Computed values

crystal & case & functional & remark & IAO-derived net atomic charge q(O) in the ground state [e] \\
\hline
all-amorphous HfO₂-on-Al₂O₃ stack & O atom (bonded to 1 Al at 1.74 Å and 2 Hf at 2.09 to 2.35 Å; 3.0 Å from the defect's centre; 0.2 Å into the amorphous HfO2 from the interface) at an O vacancy with added H (charge +1; 0.5 Å into the amorphous HfO2 from the interface) in a stack & HSE06 & one small model of the interface; includes a wider rearrangement of the stack; atoms move off their sites & -0.86 \\
all-amorphous HfO₂-on-InGaZnO₄ stack & O atom (bonded to 2 Ga at 1.88 to 2.06 Å, 1 In at 2.22 Å and 1 Zn at 2.29 Å; 4.7 Å from the defect's centre; 1.6 Å into the amorphous InGaZnO4 from the interface) at a Ga vacancy with added 2 H (charge -1; 4.0 Å into the amorphous InGaZnO4 from the interface) in a stack & HSE06 & one small model of the interface; includes a wider rearrangement of the stack; the passivant doesn't stay bonded at the defect & -0.86 \\
Al₂O₃ film on the Al₀.₂₅Ga₀.₇₅N(0001) substrate & O atom (bonded to 3 Al at 1.74 to 1.79 Å; 2.9 Å from the defect's centre; 1.2 Å into the amorphous Al2O3 from the interface at the N face (000-1) of Al0.25Ga0.75N) at an N dangling bond (backed by three Al) with S in place of the N (charge 0; 0.7 Å into the Al0.25Ga0.75N from the interface at the N face (000-1) of Al0.25Ga0.75N) in a stack & HSE06 & one small model of the interface; the glass has partly ordered & -0.91 \\
all-amorphous SiO₂-on-InGaZnO₄ stack & O atom (bonded to 1 N at 1.26 Å and 1 Ga at 1.99 Å with an angle of 106°; bonded to the added N; 2.3 Å into the amorphous InGaZnO4 from the interface) at an O vacancy with added N (charge +5; 2.1 Å into the amorphous InGaZnO4 from the interface) in a stack & HSE06 & one small model of the interface; includes a wider rearrangement of the stack; an unsure alignment; atoms move off their sites; the passivant doesn't stay bonded at the defect & -0.33 \\
all-amorphous ZrO₂-on-Al₂O₃ stack & O atom (bonded to 3 Zr at 2.08 to 2.19 Å; 2.8 Å from the defect's centre; 4.0 Å into the amorphous ZrO2 from the interface) at an O vacancy (charge +2; 5.5 Å into the amorphous ZrO2 from the interface) in a stack & HSE06 & one small model of the interface; includes a wider rearrangement of the stack & -0.84 \\
Si(001) channel with La-doped HfO₂/SiO₂ as gate dielectric & O atom (bonded to 2 Hf at 2.00 to 2.01 Å and 1 La at 2.32 Å; 4.9 Å from the defect's centre; 2.3 Å into the amorphous HfO2 from the SiO2/HfO2 interface nearest the channel's upper face) at an O vacancy with added H (charge +1; at the SiO2/HfO2 interface nearest the channel's upper face) in a stack & HSE06 & one small model of the interface; includes a wider rearrangement of the stack; atoms move off their sites & -0.70 \\
all-amorphous Al₂O₃-on-InGaZnO₄ stack & O atom (bonded to 3 Al at 1.78 to 1.84 Å; 2.4 Å from the defect's centre; 5.3 Å into the amorphous Al2O3 from the other interface) at an O vacancy (charge 0; 5.1 Å into the amorphous Al2O3 from the interface) in a stack & HSE06 & one small model of the interface & -0.88 \\
amorphous HfO2 on amorphous SiO2 & O atom (bonded to 3 Hf at 1.92 to 2.13 Å; 3.9 Å from the defect's centre; 3.2 Å into the amorphous HfO2 from the other interface) at an O vacancy (charge +2; 5.5 Å into the amorphous HfO2 from the interface) in a stack & HSE06 & one small model of the interface & -0.65 \\
all-amorphous Al₂O₃-on-InGa₃Zn₂O₈ stack & O atom (bonded to 1 Al at 1.78 Å, 1 Ga at 1.88 Å and 1 In at 2.23 Å; 2.0 Å from the defect's centre; 0.5 Å into the amorphous InGa3Zn2O8 from the interface) at an O vacancy (charge 0; 0.2 Å into the amorphous InGa3Zn2O8 from the interface) in a stack & HSE06 & one small model of the interface & -0.84 \\
orthorhombic-phase (100) Hf₀.₅Zr₀.₅O₂ on top of a-SiO₂ & O atom (bonded to 1 Si at 1.64 Å, 1 Hf at 2.16 Å and 1 Zr at 2.20 Å; 3.1 Å from the defect's centre; 0.1 Å into the orthorhombic Hf0.5Zr0.5O2 from the interface) at an O vacancy with added 2 H (charge +2; at the interface) in a stack & HSE06 & one small model of the interface; the alloy is an ordered stand-in & -0.84 \\
GeO2 on Ge(001) & O atom (bonded to 2 Ge at 1.76 Å with an angle of 125°; 4.2 Å from the defect's centre; 5.0 Å into the amorphous GeO2 from the interface) at a Ge dangling bond (backed by three O) (charge -1; 3.4 Å into the amorphous GeO2 from the interface) in a stack & HSE06 & one small model of the interface & -0.82 \\
a-HfO₂ on monolayer WS₂ & O atom (bonded to 3 Hf at 1.99 to 2.12 Å; 3.9 Å from the defect's centre; 3.3 Å into the amorphous HfO2 from the interface) at an O vacancy (charge +2; 2.1 Å into the amorphous HfO2 from the interface) in a stack & HSE06 on HSE06+D3(BJ) geometries & one small model of the interface; includes a wider rearrangement of the stack & -0.75 \\
amorphous Al2O3 on amorphous SiO2 & O atom (bonded to 3 Al at 1.83 to 1.86 Å; 2.4 Å from the defect's centre; 4.7 Å into the amorphous Al2O3 from the interface) at an O vacancy (charge 0; 3.7 Å into the amorphous Al2O3 from the interface) in a stack & HSE06 & one small model of the interface & -0.88 \\
all-amorphous HfO₂-on-In₂O₃ stack & O atom (bonded to 1 Al at 1.84 Å, 1 In at 2.11 Å and 1 Hf at 2.14 Å; bonded to the added Al; 1.4 Å into the amorphous In2O3 from the interface) at Al on In's site with added H (charge +1; 3.5 Å into the amorphous In2O3 from the interface) in a stack & HSE06 & one small model of the interface; includes a wider rearrangement of the stack & -0.82 \\
amorphous HfO2 on amorphous InGa3Zn2O8 & O atom (bonded to 1 N at 1.21 Å and 1 In at 2.36 Å with an angle of 95°; bonded to the added N; 0.5 Å into the amorphous InGa3Zn2O8 from the interface) at an O vacancy with added N (charge +5; 0.3 Å into the amorphous InGa3Zn2O8 from the interface) in a stack & HSE06 & one small model of the interface; includes a wider rearrangement of the stack; atoms move off their sites & -0.25 \\
amorphous Al2O3 on amorphous InGaZn4O7 & O atom (bonded to 1 H at 0.97 Å, 1 Ga at 1.88 Å, 1 Zn at 1.96 Å and 1 In at 2.30 Å; bonded to the added H; 4.2 Å into the amorphous InGaZn4O7 from the interface) at C on O's site with added H (charge +7; 2.8 Å into the amorphous InGaZn4O7 from the interface) in a stack & HSE06 & one small model of the interface; includes a wider rearrangement of the stack; an unsure alignment; atoms move off their sites & -0.82 \\